Computed values

Crystal; Space group; Method; Shortest distance from Br to its first shell of neighbours [Å]; Longest distance from Br to its first shell of neighbours [Å]
ordered SrBr0.75Cl1.25; Pm, no. 6; r²SCAN; 3.030; 3.148
Rb2ZrCl2Br4; C2/m, no. 12; r²SCAN; 2.645; 2.645